## CdMg3Te4 (Pmm2)
GGA-PBEsol results
cell volume per atom: 34 A^3/atom